Simulation summary

compound; space group; theory; remark; energy relative to the composition-weighted average of AuCuHgI4 and NaCuHgI4 in their P222 forms [meV per atom]
NaAuCu2Hg2I8; F222; HSE; doubtful: it includes the strain energy of another functional's geometry; 7.120